DFT results

* calcite-type GaBO3 [R-3c]: HSE06 (on a learned potential's structures, which DFT didn't relax again where its forces were small, with any size correction from that potential's own relaxations, and in HSE06's lattice) 3D migration barrier of interstitial H (HSE06) 1.003 eV
* orthorhombic FeLaO$_{3}$ [Pnma], ion: H, by: interstitial, directions: 3: a search for hops corrected in HSE06 (with a learned potential, which alone relaxed some or all structures) (remark: here with no correction for the supercell's size) 3D migration barrier of interstitial H (HSE06) 0.499 eV
* InNbO$_{4}$ (indium niobium oxide) [P2/c]: a search for hops corrected in HSE06 (with a learned potential, which alone relaxed some or all structures) 3D migration barrier of interstitial H (HSE06) 0.95 eV
* GdTa$_{3}$O$_{9}$ (gadolinium tantalum oxide) [P2$_{1}$/m]: a search for hops corrected in HSE06 (with a learned potential, which alone relaxed some or all structures) 3D migration barrier of interstitial H (HSE06) 2.186 eV
* behierite (TaBO$_{4}$): a search for hops corrected in HSE06 (with a learned potential, which alone relaxed some or all structures) 3D migration barrier of interstitial H (HSE06) 0.969 eV
* akimotoite (MgSiO$_{3}$): HSE06 (on a learned potential's structures, which DFT didn't relax again where its forces were small, with any size correction from that potential's own relaxations, and in HSE06's lattice) 3D migration barrier of interstitial H (HSE06) 0.95 eV
* NbVO$_{4}$ (niobium vanadium oxide) [P2$_{1}$/c]: a search for hops corrected in HSE06 (with a learned potential, which alone relaxed some or all structures) 3D migration barrier of interstitial H (HSE06) 1.466 eV
* Mg$_{3}$V$_{2}$O$_{8}$ (magnesium vanadium oxide) [Cmce]: a search for hops corrected in HSE06 (with a learned potential, which alone relaxed some or all structures) 3D migration barrier of interstitial H (HSE06) 1.051 eV
* Al$_{2}$Ge$_{2}$O$_{7}$ [C2/c]: a search for hops corrected in HSE06 (with a learned potential, which alone relaxed some or all structures) 3D migration barrier of interstitial H (HSE06) 1.075 eV
* natisite-type TiLi$_{2}$SiO$_{5}$: a search for hops corrected in HSE06 (with a learned potential, which alone relaxed some or all structures) (remark: here with no correction for the supercell's size) 3D migration barrier of interstitial H (HSE06) 0.685 eV
* TaVO$_{4}$ (tantalum vanadium oxide) [I4$_{1}$md]: a search for hops corrected in HSE06 (with a learned potential, which alone relaxed some or all structures) 3D migration barrier of interstitial H (HSE06) 1.046 eV
* GdScO$_{3}$ (gadolinium scandium oxide) [Pnma]: a search for hops corrected in HSE06 (with a learned potential, which alone relaxed some or all structures) 3D migration barrier of interstitial H (HSE06) 0.565 eV
* Sc$_{3}$GaO$_{6}$ (scandium gallium oxide) [R$\bar{3}$]: HSE06 (on a learned potential's structures, which DFT didn't relax again where its forces were small, with any size correction from that potential's own relaxations, and in HSE06's lattice) 3D migration barrier of interstitial H (HSE06) 0.873 eV
* ScGaO3 [C2/m], ion: H, by: interstitial, directions: 3: HSE06 (on a learned potential's structures, which DFT didn't relax again where its forces were small, with any size correction from that potential's own relaxations, and in HSE06's lattice) 3D migration barrier of interstitial H (HSE06) 1.499 eV
* Y$_{2}$O$_{4}$ [C2/m]: a search for hops corrected in HSE06 (with a learned potential, which alone relaxed some or all structures) 3D migration barrier of interstitial H (HSE06) 1.169 eV
* spinel Mg$_{2}$GeO$_{4}$: a search for hops corrected in HSE06 (with a learned potential, which alone relaxed some or all structures) 3D migration barrier of interstitial H (HSE06) 0.211 eV